DFT results

Sc₂CuZn₂ (space group C2/m) by r2SCAN meta-GGA -> average QTAIM charge of Sc 1.51 e, average QTAIM charge of Cu -1.14 e, average QTAIM charge of Zn -0.94 e
Ba3AgBi2O9 (space group P-3m1) by r2SCAN meta-GGA -> average QTAIM charge of Ag 1.22 e, average QTAIM charge of Ba 1.61 e, average QTAIM charge of Bi 2.42 e, average QTAIM charge of O -1.21 e
Ba₂InGa₄Ge₃ (space group P4̄m2) by r2SCAN meta-GGA -> average QTAIM charge of Ba 1.26 e, average QTAIM charge of In -0.15 e, average QTAIM charge of Ga -0.10 e, average QTAIM charge of Ge -0.65 e
gray arsenic by r2SCAN+rVV10 -> average QTAIM charge of As 0.00 e
Zr₉C₄O₂ (space group P3̄c1) by r2SCAN meta-GGA -> average QTAIM charge of Zr 1.33 e, average QTAIM charge of C -2.24 e, average QTAIM charge of O -1.50 e
Rb₃TlO₃ (space group P2₁/c) by r2SCAN meta-GGA -> average QTAIM charge of Rb 0.82 e, average QTAIM charge of Tl 1.26 e, average QTAIM charge of O -1.24 e
Cu₃Se₄ (space group C2/m) by r2SCAN meta-GGA -> average QTAIM charge of Cu 0.53 e, average QTAIM charge of Se -0.40 e
Cu₂CoSnS₄ (copper cobalt tin sulfide) (space group I4̄2m) by r2SCAN meta-GGA -> average QTAIM charge of Cu 0.55 e, average QTAIM charge of Co 0.89 e, average QTAIM charge of Sn 1.50 e, average QTAIM charge of S -0.87 e
NaCeSn₂Cl₈ (space group P1̄) by r2SCAN+U -> average QTAIM charge of Na 0.90 e, average QTAIM charge of Ce 2.11 e, average QTAIM charge of Sn 1.36 e, average QTAIM charge of Cl -0.72 e
Mg3Ni2PtIn3 (space group P-62m) by r2SCAN meta-GGA -> average QTAIM charge of Mg 1.57 e, average QTAIM charge of Ni -0.86 e, average QTAIM charge of Pt -2.33 e, average QTAIM charge of In -0.22 e
Tl₂Nb₃Br₉ (space group C2/m) by r2SCAN+rVV10 -> average QTAIM charge of Tl 0.70 e, average QTAIM charge of Nb 1.23 e, average QTAIM charge of Br -0.57 e
Na₂CeMgSe₄ (space group P2/m) by r2SCAN+rVV10 -> average QTAIM charge of Na 0.86 e, average QTAIM charge of Ce 1.86 e, average QTAIM charge of Mg 1.69 e, average QTAIM charge of Se -1.31 e